First-principles data

| formula | system | method | remark | result |
|---|---|---|---|---|
| amorphous SiO2 with 4.1 F per nm² | etch step (*O)SiF3 + CF2(g) → SiF3-CF2-*O (CF2 inserting into the Si-O back bond; once the site has reacted with 1 HF), at a site with one Si that starts bonded to F at 1.56, F at 1.57, F at 1.57 and O at 1.61 Å, whose 1.61 Å bond breaks, 1.45 nm² cell | transition-state theory on HSE06-D3(BJ)//r2SCAN+rVV10 | r2SCAN+rVV10 missed its lab check on barriers; one patch of a glass that a learned potential made; one site of one small amorphous model; the surface is metastable, as it has a lower form | log10 of the reaction rate per free site in s⁻¹ from the gas phase at 1 Torr and 25 °C -8.7; log10 of the reaction rate per free site in s⁻¹ from the gas phase at 1 Torr and 250 °C -4.9; log10 of the reaction rate per free site in s⁻¹ from the gas phase at 1 Torr and 600 °C -2.8; log₁₀ of the surface reaction rate constant k (s⁻¹) from the adsorbed state at 25 °C -1.1; log₁₀ of the surface reaction rate constant k (s⁻¹) from the adsorbed state at 250 °C 3.5 |
| 2×1-reconstructed Si(001), otherwise H-terminated | reaction Si2H6(g) → SiH3* + SiH3* (dissociative adsorption; SiH3 goes to the Si atom and SiH3 to the Ga atom) at the two atoms of one dimer (bare Si and bare Ga), A = 2.36 nm² per surface cell | transition-state theory on r2SCAN+rVV10 | this method missed its lab check on barriers | log10 of the reaction rate per free site in s⁻¹ from the gas at 1 Torr and 400 °C 1.6; log10 of the reaction rate per free site in s⁻¹ from the gas at 1 Torr and 600 °C 1.8; log10 of the reaction rate per free site in s⁻¹ from the gas at 1 Torr and 800 °C 2.0; log10 of the reaction rate per free site in s⁻¹ from the gas at 1 Torr and 1000 °C 2.1; log10 k (s⁻¹) for barrier crossing from the adsorbed state, 400 °C 8.8; log10 k (s⁻¹) for barrier crossing from the adsorbed state, 600 °C 9.6 |
| (100) facet of HfF4 | ligand transfer F* + HCl → Cl* + HF, which hands Cl to a top Hf atom (originally bonded to 6 F), surface area of 1.52 nm² per cell | transition-state theory on HSE06-D3(BJ)//r2SCAN+rVV10 | r2SCAN+rVV10 missed its lab check on barriers; the products lie above the transition state | log10 of the reaction rate per free site (s⁻¹) from the gas at 1 Torr and 150 °C 2.3; log10 of the reaction rate per free site (s⁻¹) from the gas at 1 Torr and 250 °C 2.3; log10 of the reaction rate per free site (s⁻¹) from the gas at 1 Torr and 350 °C 2.3; log10 k (k in s⁻¹) at 150 °C, starting from the adsorbed state 6.4; log10 k (k in s⁻¹) at 250 °C, starting from the adsorbed state 7.6; log10 k (k in s⁻¹) at 350 °C, starting from the adsorbed state 8.4 |
| H-terminated Si(001)-(2×1) | reaction GeH3(g) + H* → GeH4(g) (abstraction by a radical) at a surface Si atom, in-plane supercell area of 2.36 nm² | transition-state theory on HSE06-D3(BJ)//r2SCAN+rVV10 with a CCSD(T) cluster correction | r2SCAN+rVV10 missed its lab check on barriers; a barrierless path may exist | log10 of the reaction rate per free site (s⁻¹) from the gas phase at 1 Torr and 400 °C 3.8; log10 of the reaction rate per free site (s⁻¹) from the gas phase at 1 Torr and 600 °C 3.8; log10 of the reaction rate per free site (s⁻¹) from the gas phase at 1 Torr and 800 °C 3.8; log10 of the reaction rate per free site (s⁻¹) from the gas phase at 1 Torr and 1000 °C 3.9; log10 k for the surface reaction of the adsorbed reactant (k in s⁻¹, 400 °C) 11.3; log10 k for the surface reaction of the adsorbed reactant (k in s⁻¹, 600 °C) 11.6 |
| hydroxylated wurtzite ZnO(0001), with 5.6 bridging OH per nm² | reaction O-ZnEt* + H2O → O-Zn(OH)* + C2H6 (co-reactant's ligand exchange; following O-H* + ZnEt2 → O-ZnEt* + C2H6; the grafted Zn is bonded to one O and one OH of the surface), 1.08 nm² cell | transition-state theory on HSE06-D3(BJ)//r2SCAN+rVV10 | r2SCAN+rVV10 missed its lab check on barriers; the barrier may be largely the molecule's release from another site; the polar slab has an unscreened field | log10 of the reaction rate per free site in s⁻¹ from the gas at 1 Torr and 200 °C 1.4; log10 of the reaction rate per free site in s⁻¹ from the gas at 1 Torr and 300 °C 1.2; log10 of the reaction rate per free site in s⁻¹ from the gas at 1 Torr and 400 °C 1.1; log10 k (s⁻¹) for barrier crossing from the adsorbed state, 100 °C -1.2; log10 k (s⁻¹) for barrier crossing from the adsorbed state, 200 °C 1.6; log10 k (s⁻¹) for barrier crossing from the adsorbed state, 300 °C 3.5 |
| Si0.5Ge0.5(100)-(2×1), with one H on each dimer atom | etch step (*GeH)(*Si)2SiH + HF(g) → (*Si)2SiHF + *GeH2 (HF breaking the Si-Ge dimer bond), at the Si that starts bonded to H at 1.49, Si at 2.35, Si at 2.36 and Ge at 2.46 Å, whose 2.46 Å bond breaks, 1.22 nm² cell | transition-state theory on rev-vdW-DF2//r2SCAN+rVV10 | r2SCAN+rVV10 missed its lab check on barriers; one random arrangement of the alloy | log10 of the reaction rate per free site in s⁻¹ from the gas phase at 1 Torr and 25 °C -14.8; log10 of the reaction rate per free site in s⁻¹ from the gas phase at 1 Torr and 250 °C -6.9; log10 of the reaction rate per free site in s⁻¹ from the gas phase at 1 Torr and 600 °C -2.6; log₁₀ of the surface reaction rate constant k (s⁻¹) from the adsorbed state at 25 °C -8.3 |
| NH2/NH-terminated β-Si3N4(0001) (6.0 and 6.0 nm⁻², respectively) | etch step (*N)SiF3 + H2O(g) → *NH + SiF3(OH)(g) (H2O breaking the last Si-N back bond; once the site has reacted with 2 HF; the site also has a dative bond), surface area of 1.50 nm² per cell | transition-state theory on rev-vdW-DF2//r2SCAN+rVV10 | r2SCAN+rVV10 missed its lab check on barriers; the reference surface relaxed to a lower form | log10 of the reaction rate per free site (s⁻¹) from the gas at 1 Torr and 25 °C -8.2; log10 of the reaction rate per free site (s⁻¹) from the gas at 1 Torr and 250 °C -4.1; log10 of the reaction rate per free site (s⁻¹) from the gas at 1 Torr and 600 °C -1.8; log10 k (k in s⁻¹) at 25 °C, starting from the adsorbed state -5.0; log10 k (k in s⁻¹) at 250 °C, starting from the adsorbed state 2.1; log10 k (k in s⁻¹) at 600 °C, starting from the adsorbed state 5.9 |
| (110)-oriented germanium in which every top surface atom carries one H atom | etch step (*Ge)(*GeH)2GeF + H2O(g) → (*Ge)(*GeH)GeF(OH) + *GeH2 (H2O breaking the Ge-Ge chain bond), simulation cell of 1.36 nm² | transition-state theory on RPBE//r2SCAN+rVV10 | r2SCAN+rVV10 missed its lab check on barriers | log10 of the reaction rate per free site in s⁻¹ from the gas phase at 1 Torr and 25 °C -33.7; log10 of the reaction rate per free site in s⁻¹ from the gas phase at 1 Torr and 250 °C -18.2; log10 of the reaction rate per free site in s⁻¹ from the gas phase at 1 Torr and 600 °C -9.8 |
| (0001)-oriented 4H-SiC in which every outermost silicon atom carries one hydrogen atom | etch step (*C)3SiH + H2O(g) → (*C)3Si(OH) + H2(g) (H2O replacing H), simulation cell of 0.98 nm² | transition-state theory on RPBE//r2SCAN+rVV10 | r2SCAN+rVV10 missed its lab check on barriers; on the hexagonally stacked one of this polytype's two terraces | log10 of the reaction rate per free site in s⁻¹ from the gas phase at 1 Torr and 25 °C -31.2; log10 of the reaction rate per free site in s⁻¹ from the gas phase at 1 Torr and 250 °C -16.9; log10 of the reaction rate per free site in s⁻¹ from the gas phase at 1 Torr and 600 °C -9.1 |
| bare GaN(0001)-2×2 surface with Ga adatoms | reaction N2H4(g) → NH2* + NH2* (dissociative adsorption; NH2 goes to the Ga rest atom and NH2 to the Ga adatom) at an adatom and the nearest rest atom (bare Ga and bare Ga), A = 1.05 nm² per surface cell | transition-state theory on RPBE//r2SCAN+rVV10 | r2SCAN+rVV10 missed its lab check on barriers | log10 of the reaction rate per free site in s⁻¹ from the gas at 1 Torr and 700 °C 1.0; log10 of the reaction rate per free site in s⁻¹ from the gas at 1 Torr and 900 °C 1.2; log10 of the reaction rate per free site in s⁻¹ from the gas at 1 Torr and 1100 °C 1.4; log10 k (s⁻¹) for barrier crossing from the adsorbed state, 700 °C 8.3; log10 k (s⁻¹) for barrier crossing from the adsorbed state, 900 °C 9.2; log10 k (s⁻¹) for barrier crossing from the adsorbed state, 1100 °C 9.9 |
| clean Si0.75Ge0.25(001)-2×1, strained to the lattice of Si (−1.0%) | reaction AsH3(g) → AsH2* + H* (dissociative adsorption) at the two atoms of one dimer (bare Ge and bare Ge), 2.36 nm² cell | transition-state theory on HSE06-D3(BJ)//r2SCAN+rVV10 | r2SCAN+rVV10 missed its lab check on barriers; one random arrangement of the alloy | log10 of the reaction rate per free site in s⁻¹ from the gas at 1 Torr and 400 °C 3.5; log10 of the reaction rate per free site in s⁻¹ from the gas at 1 Torr and 600 °C 3.3; log10 of the reaction rate per free site in s⁻¹ from the gas at 1 Torr and 800 °C 3.2; log10 of the reaction rate per free site in s⁻¹ from the gas at 1 Torr and 1000 °C 3.2 |